Formula; Space group; Case; Method; Result
Ba3Bi2N7; I4/mmm; at the lattice parameters of Ba3Bi2O7; DFT-r2SCAN; "mean distance to the nearest neighbour 2.320 Å; mean distance from the N site to its first shell of neighbours 2.184 Å"
CdTiSi2O7; C2; on the lattice of CdZrSi2O7; DFT-r2SCAN; "mean distance to the nearest neighbour 1.736 Å; mean distance from the Ti site to its 6 nearest neighbours 2.027 Å"
Zr6SiAs2; P-62m; at the lattice parameters of Zr6SiSb2; DFT-r2SCAN; "mean distance to the nearest neighbour 2.867 Å; mean distance from the As site to its 9 nearest neighbours 2.986 Å"
CsNa2Bi; Fm-3m; at the lattice parameters of CsNa2Sb; DFT-PBEsol; "mean distance to the nearest neighbour 3.459 Å; mean distance from the Bi site to its 8 nearest neighbours 3.459 Å"
Al4As3N; Pm-3m; on the lattice of Ga4As3N; DFT-r2SCAN; "mean distance to the nearest neighbour 2.564 Å; mean distance from the Al site to its 6 nearest neighbours 2.564 Å"
YbI2; Pnnm; under +1.8% shear between [001] and [100]; DFT-HSE06; "mean distance to the nearest neighbour 3.106 Å; shortest distance from I to its first shell of neighbours 3.106 Å; longest distance from I to its first shell of neighbours 3.150 Å"
Ca3Ag3SbP2; P-6; at the lattice parameters of Ca3Ag3AsP2; DFT-r2SCAN; "mean distance to the nearest neighbour 2.765 Å; mean distance from the Sb site to its 9 nearest neighbours 2.985 Å"
In2Au2Sn3; I4/mmm; +1.5% uniaxial strain along [010], other dimensions held; DFT-PBEsol; "mean distance to the nearest neighbour 3.069 Å; shortest distance from In to its first shell of neighbours 2.962 Å; longest distance from In to its first shell of neighbours 3.736 Å"